Simulation summary

| Crystal | Space group | Theory | Result |
|---|---|---|---|
| Ga2AlP2As | P-3m1 | GGA-PBEsol | elastic stiffness coefficient c33 138.1 GPa; elastic stiffness coefficient c44 43.76 GPa; unscreened plasma energy averaged over polarisation directions 6.303 eV; in-plane Drude plasma frequency 6.250 eV; c-axis unscreened plasma energy 6.408 eV; (ρλ)_avg over directions 10.67 10⁻¹⁶ Ω m² |
| Ta5Nb2 | R-3m | GGA-PBEsol | elastic stiffness coefficient c33 278.1 GPa; elastic stiffness coefficient c44 61.73 GPa; isotropic Poisson ratio (VRH) 0.362; isotropic aggregate VP 4.378 km/s; transverse elastic wave velocity in the polycrystal 2.038 km/s; Debye characteristic temperature from elastic data 262.6 K |
| FeCu2Ga4 | I4/mmm | GGA-PBEsol | elastic stiffness coefficient c33 189.6 GPa; elastic stiffness coefficient c44 71.94 GPa; isotropic Poisson ratio (VRH) 0.303; isotropic aggregate VP 5.080 km/s; transverse elastic wave velocity in the polycrystal 2.702 km/s; Debye characteristic temperature from elastic data 375.4 K |
| Ba2SrSb2 | P-3m1 | GGA-PBEsol | elastic stiffness coefficient c33 45.90 GPa; elastic stiffness coefficient c44 15.03 GPa; isotropic Poisson ratio (VRH) 0.313; isotropic aggregate VP 3.054 km/s; transverse elastic wave velocity in the polycrystal 1.593 km/s; Debye characteristic temperature from elastic data 153.9 K |
| SrMg2Cu2 | I4/mmm | GGA-PBEsol | elastic stiffness coefficient c33 72.94 GPa; elastic stiffness coefficient c44 21.92 GPa; isotropic Poisson ratio (VRH) 0.322; isotropic aggregate VP 4.218 km/s; transverse elastic wave velocity in the polycrystal 2.162 km/s; Debye characteristic temperature from elastic data 259.4 K |
| V2Ta3 | R-3m | GGA-PBEsol | elastic stiffness coefficient c33 274.2 GPa; elastic stiffness coefficient c44 63.68 GPa; unscreened plasma energy averaged over polarisation directions 6.190 eV; in-plane Drude plasma frequency 6.052 eV; c-axis unscreened plasma energy 6.457 eV; (ρλ)_avg over directions 5.698 10⁻¹⁶ Ω m² |
| VTi2SiC4 | P3m1 | HSE | elastic stiffness coefficient c33 338.1 GPa; elastic stiffness coefficient c44 44.02 GPa; isotropic Poisson ratio (VRH) 0.340; isotropic aggregate VP 8.695 km/s; transverse elastic wave velocity in the polycrystal 4.287 km/s; Debye characteristic temperature from elastic data 629.6 K |
| Zn2LaS3 | P-3m1 | HSE | elastic stiffness coefficient c33 157.8 GPa; elastic stiffness coefficient c44 33.92 GPa; isotropic Poisson ratio (VRH) 0.319; isotropic aggregate VP 4.876 km/s; transverse elastic wave velocity in the polycrystal 2.512 km/s; Debye characteristic temperature from elastic data 311.9 K |